Simulation summary

formula, space group, system, theory, remark, result
"gallium zinc oxide (amorphous, 1 Ga per 2 Zn)", -, "Zn atom (bonded to 4 O; 3.52 Å from the defect) at interstitial H (charge +1; as a hydroxyl; nearest metals Ga at 2.5 Å, Zn at 2.5 Å, Zn at 2.8 Å, Ga at 3.0 Å and Zn at 3.3 Å)", LAK on r²SCAN geometries, such values missed their lab check; a learned potential made the glass; includes a lasting rearrangement of the glass, C_Q(⁶⁷Zn) 34.2 MHz
the reaction Mo(PhEt)2* → Mo(PhEt)* + PhEt* on Mo(321), -, PhEt: ethylbenzene, harmonic transition-state theory on r²SCAN+rVV10//rev-vdW-DF2, "the same calculation in rev-vdW-DF2 missed its lab check on barriers; an adsorbate's ring lies on the surface, and has nearly left its metal; the barrier may be too low, as DFT didn't follow the whole path", "decadic logarithm of the forward rate coefficient in s⁻¹ at 200 °C 8.8; decadic logarithm of the forward rate coefficient in s⁻¹ at 300 °C 9.6; decadic logarithm of the forward rate coefficient in s⁻¹ at 400 °C 10.1; log10(k_rev/s⁻¹) at 300 °C, per site at unit coverages 4.7"
"polar orthorhombic (Pca21) Hf0.5Zr0.5O2 with La on 6.25% of the cation sites, Gd on 6.25% of the cation sites and compensating vacancies on 3.12% of the O sites", -, "stress-free, one quasi-random Hf14Zr14La2Gd2O62 cell", r²SCAN+rVV10, not checked against measurements, unit-cell parameter a 5.280 angstrom; lattice constant b 5.100 angstrom; c-axis lattice parameter 5.154 angstrom
interstitially incorporated O close to where an amorphous Al2O3 film meets a single layer of MoS2, -, "2.1 Å into the amorphous Al2O3 from interface 1, bonded to 1 Al + 1 O at charge +2, bonded to 2 Al + 1 H at charge -2", HISS, one site in one model; a metastable level in HSE06; includes a wider rearrangement of the stack; not converged with the cell's size; an unsure charge correction; its depth differs with its charge; the same calculation in HSE06 missed its lab check, thermodynamic charge transition level ε(+2/+1) relative to the valence band maximum of monolayer MoS2 1.22 eV
Ta(110) with its terrace covered by 0.8 Cl per nm², -, "etch step *TaOCl2 + *Cl → TaOCl3(g) (the Ta is an adatom, and takes Cl from the terrace), 1.23 nm² cell", RPBE//r²SCAN+rVV10, not checked against measurements; a higher saddle may lie on the way, "kinetic barrier 0.68 eV; reverse activation energy from the adsorbed products 0.07 eV; overall activation energy with desorption included, taken as the largest climb from any state to a later one 2.83 eV"
a-HfO2 with OH coverage of 6.7 nm⁻², -, "O atom (bonded to S; accepting an H bond from O) of intact adsorbed SO2, coverage 0.84 per nm²", PBEsol ΔSCF on r²SCAN+rVV10 geometries, "its lab check passed, but had no case like this; one small patch, and a learned potential made the glass", "O 1s BE (vs. E_vac of the adsorbate-free surface, one-point calibration to experiment) 535.72 eV; binding energy offset of the oxygen 1s photoemission peak from the substrate's own peak 1.20 eV"
NiCl2* → NiCl* + Cl* on Ni-precovered Al/Ni-terminated NiAl(110) (22.4 Ni/nm²), -, 0.94 nm² cell, harmonic transition-state theory on RPBE//rev-vdW-DF2, "the saddle has no imaginary mode on a rigid slab; the surface itself rearranges; the program warned about an electronic state; the layer rearranges into a higher form than its reference, and a lower one may exist; the saddle is mainly another motion than the bond's breaking", log10 of the reactive sticking probability at 300 °C 0.0
gas-phase dissociative electron attachment e⁻ + NbF4(OtBu) → NbF4⁻ + OtBu, -, -, PBE0-D3(BJ)//ωB97X-D3(BJ), not checked against measurements, thermochemical threshold at 0 K 2.60 eV
"Ca/Hf co-substituted Al0.67Sc0.33N in the layered hexagonal phase, kept flat, with cation-site fractions of 4.17% and 4.17%, respectively", -, "stress-free, one quasi-random Al28Sc16Hf2Ca2N48 cell", DFT-LDA, not checked against measurements, unit-cell parameter a 3.456 angstrom; c-axis lattice parameter 4.277 angstrom
elementary step *Al(Me-amd)(C2H5) → *Al(Me-amd) + *C2H5 over Al/Ru-terminated RuAl(110), -, "Me-amd: N,N'-dimethylacetamidinate", RPBE//rev-vdW-DF2, the top lies below the separated reactants or products, activation energy from the adsorbed reactant -0.12 eV
"gallium zinc oxide (amorphous, 2 Ga per 1 Zn)", -, "Zn atom (bonded to 4 O; 3.93 Å from the defect) at interstitial H (charge +1; as a hydroxyl; nearest metals Ga at 2.4 Å, Zn at 2.4 Å, Ga at 2.6 Å, Ga at 3.1 Å and Ga at 3.3 Å)", r²SCAN, such values missed their lab check; a learned potential made the glass, C_Q(⁶⁷Zn) -25.3 MHz; EFG asymmetry parameter η 0.27
low-density non-crystalline InGaZnO4 (mass density 5.53 g/cm³), -, "O atom (bonded to 1 Ga and 2 Zn; to 1 Ga and 3 Zn without the defect; 2.89 Å from the defect) at interstitial H (charge +1; as a hydroxyl; nearest metals Ga at 2.3 Å, Zn at 2.3 Å, Zn at 2.7 Å, Ga at 2.8 Å and In at 3.0 Å)", HSE06 on r²SCAN geometries, such values missed their lab check; a learned potential made the glass, ¹⁷O NMR quadrupolar coupling parameter C_Q 4.70 MHz
tetragonal SrTiO3, -, "Pt dopant on a Ti site, charge +1, spin 1/2, about C1 symmetry, nucleus: Pt with 6 O at 1.93 to 1.99 Å, part of the defect and with the most spin", HSE, "transition-metal guests' couplings missed their lab check; much of the isotropic part may be the PAW potential's error; some of the distortion may be the host's own; the orbital term is left out, and may be large", isotropic ¹⁹⁵Pt hyperfine coupling constant A_iso -621 MHz
Ag at the Σ5 (310)[001] symmetric tilt grain boundary in fcc Ir, -, "substituting for Ir, 1.07 solute atoms per nm²", PBEsol+SOC + Landauer transport, the same calculation in r2SCAN missed its lab check on pure metals' clean boundaries; may not be converged, "additional specific resistance due to the solute -0.017 fΩ m²; specific resistance (resistance × area) 0.809 fΩ m²; ⟨R⟩, average electron reflection probability 61.2 %; area-normalised Landauer conductance, G/A 0.7570 ×10¹⁵ S/m²"
silicon–hydrogen bond cleavage by the HF2⁻ ion in water for silicon modeled as a SiH(SiH3)2-H cluster, -, "1 further explicit water, etchant at 1 mol/L, associative path", DLPNO-CCSD(T)/CBS//B3LYP-D4 plus ωB97M-V/SMD solvation, "this method missed its lab check; the change with temperature is unreliable; rough, as its top isn't a saddle; with so few waters the barrier may be far off", log10 of the Eyring rate constant per bond (s⁻¹) at 80 °C and 1 M etchant -1.9
wurtzite GaN, P63mc, "Fe on Ga's site next to a vacancy of N, net spin 5 μB at charge +3 and 4 μB at charge +2, in a metastable form at charge +3", r²SCAN, one charge would lose its carrier to a band; from an extrapolated curve; such values missed their lab check, "ΔE_rel at q = +3, initial geometry q = +2 0.41 eV; HR factor, q = +3, starting at the q = +2 geometry 15"
adsorbate-free Pt(111), -, "C atom (bonded to 3 H and Si; one of 2 alike) of intact adsorbed SiMe2(NMe2)2, coverage 0.94 per nm²", RPBE ΔSCF on r²SCAN+rVV10 geometries, not checked against measurements, "C 1s CLS (reference: C bonded to 3 H and Si in gaseous BDMADMS, adsorbate-free surface WF added) 0.21 eV"
rocksalt (RS) AlN supercell with substitutional doping of 2.08 Hf per 100 cations and 2.08 C per 100 anions, -, "stress-free, one quasi-random Al47HfCN47 cell", r²SCAN+rVV10, -, effective coordination number of C 5.9; average first-shell bond length of C 2.030 angstrom
ZrO2/SiO2 on Si(001), -, "Si atom (bonded to 1 H at 1.48 Å, 2 O at 1.62 to 1.63 Å and 1 Si at 2.38 Å; bonded to the added H; 0.2 Å into the amorphous SiO2 from the Si/SiO2 interface at the channel's upper face) at interstitial H (charge 0; spin moment 1 μB; 1.3 Å into the amorphous SiO2 from the Si/SiO2 interface at the channel's upper face) in a stack", HSE, one small model of the interface, IAO partial charge on Si in the ground state 1.14 e
gaseous Cr(C6H6)(CO)2, -, name: (benzene)dicarbonylchromium, ωB97X-D3(BJ), a ground state's spin is unsure, zero point energy (ZPE) 3.251 eV
α-cristobalite SiO2(101) with 4.9 single silanols per nm², -, "gain peak (mostly the antisymmetric C-H stretch of CH3 bonded to N) in the infrared difference spectrum (after less before, reacting groups only, field normal to the surface, 20 cm-1 line width) of the step O-SiMe3* + SiH(NMe2)3 → O-SiH(NMe2)2* + SiMe3(NMe2) (earlier: SiMe3(NMe2) binds at O-H and loses NMe2 as HNMe2), 1.6 nm² cell", r²SCAN+rVV10, not checked against measurements; the product may have lower forms, ΔIIR gained per cell (equal-height single line) 47 km/mol
a-In–Ga–Zn–O with cation ratio In:Ga:Zn = 3:2:1, -, "O atom (bonded to 4 In at 2.15 to 2.56 Å), defect-free, quenched sample 3", HSE06 on r²SCAN geometries, such values missed their lab check; a learned potential made the glass, ¹⁷O NMR quadrupolar coupling parameter C_Q 3.78 MHz
amorphous In-Zn oxide (In:Zn = 1:5), -, "O atom (bonded to 3 In and 1 Zn; 2.84 Å from the defect) at an O vacancy (charge 0; the missing O was bonded to 2 In and 2 Zn; nearest metals Zn at 1.7 Å, In at 1.9 Å, In at 2.3 Å, Zn at 2.3 Å and Zn at 2.9 Å)", HSE06 on r²SCAN geometries, such values missed their lab check; a learned potential made the glass; it may ionize in a larger cell, ¹⁷O NMR quadrupolar coupling parameter C_Q 2.89 MHz
hydroxyl-terminated hexagonal La2O3(0001) with a surface OH density of 10.0 nm⁻², -, "surface O atom (bonded to H and 2 La, and to Ti of the adsorbate; 0.1 Å above the adsorbate-free surface's top heavy atom) beside the adsorbed product of the step O-H* + Ti(NMe2)4 → O-Ti(NMe2)3* + HNMe2, coverage 0.83 per nm²", HSE06 ΔSCF on r²SCAN+rVV10 geometries, "its lab check passed, but had no case like this; one of several forms of this termination; the surface is metastable, as it has a lower form; the substrate's O line converged slowly; the product may have lower forms; a little less sure, as it converged slowly", binding energy offset of the oxygen 1s photoemission peak from the substrate's own peak 2.55 eV
amorphous HfO2 on monolayer WS2, -, Hf atom (bonded to 6 O at 2.05 to 2.23 Å; 2.4 Å from the defect's centre; 5.6 Å into the amorphous HfO2 from the interface) at an O vacancy (charge +2; 6.2 Å into the amorphous HfO2 from the interface) in a stack, r²SCAN ΔSCF on HSE06+D3(BJ) geometries, atoms' shifts narrowly missed their lab check; one small model of the interface; includes a wider rearrangement of the stack; the frozen core made Hf's shifts 21% too large in test molecules, defect-induced shift in the Hf 4f binding energy of the same atom 0.75 eV
single layer of SnS-type SnS, -, "at -2% biaxial strain, in a form that is relaxed from a start with the two planes slid opposite ways, and the metals close together between the chalcogens, on the polar form's lattice", r²SCAN, not checked against measurements, energy measured from that of the polar phase 379.84 meV per 4-atom cell
"F-terminated Si(100)-(2×1), one F per dimer atom", -, "etch step (*Si)SiF3 + Cl(g) → *Si• + SiClF3(g) (Cl• breaking the last Si-Si back bond; once the site has reacted with 2 F2), 1.18 nm² cell", transition-state theory on RPBE//r²SCAN+rVV10, r2SCAN+rVV10 missed its lab check on barriers; a barrierless path may exist; semilocal DFT tends to lower or remove radicals' barriers; without the halogen atom's spin-orbit coupling, log10 of the reaction rate per free site (s⁻¹) from the gas at 1 Torr and 25 °C 1.4; log10 of the reaction rate per free site (s⁻¹) from the gas at 1 Torr and 250 °C 2.7; log10 of the reaction rate per free site (s⁻¹) from the gas at 1 Torr and 600 °C 3.4
wurtzite ZnO, "P63mc, No. 186", "complex of a Cu dopant on a Zn site and Li at an interstitial site, charge +1, spin 1/2, about C1 symmetry, nucleus: Zn with 4 O at 1.90 to 2.03 Å and 1 Li at 2.42 Å, 3.49 Å from the atom with the most spin", r²SCAN on HSE06 geometries, the isotropic part lacks core polarization, a_iso(⁶⁷Zn) -3.18 MHz; Zn-67 anisotropic HFCC A_dip (A∥ = A_iso + 2A_dip) -0.28 MHz
Ti2AlC, "P63/mmc, No. 194", "Rh diffusing by the vacancy mechanism, on Al's site, paired with a vacancy of Al", optB86b-vdW on r²SCAN geometries, not checked against measurements, solute–vacancy binding enthalpy at 0 K (positive when the pair is bound) 0.23 eV
MoOBr adsorbed on Mo/Si-terminated tetragonal MoSi2(110), -, -, detailed balance with unit sticking on rev-vdW-DF2, this method missed its lab check on binding energies, log10 of the thermal desorption rate constant k_des in s⁻¹ at 200 °C -39.2; log10 of the thermal desorption rate constant k_des in s⁻¹ at 300 °C -29.1; log10 of the thermal desorption rate constant k_des in s⁻¹ at 400 °C -22.1
defect complex V_O + 2 H near the heterointerface of an amorphous HfO2 film on amorphous SiO2, -, 2.7 Å into the amorphous HfO2 from interface 1, HSE, one site in one model; this method missed its lab check, isotropic 177Hf hyperfine parameter at the most spin-polarized atom in charge state +1 5.8 MHz
TaN, "P-6m2, No. 187", Bi dopant on a N site, r²SCAN, -, q_Bader(Bi) -0.71 e; local magnetic moment on Bi 0 Bohr magnetons; relaxation volume 24.2 Å3; shortest bismuth-tantalum distance 2.47 angstrom; shortest bismuth-nitrogen distance 2.98 angstrom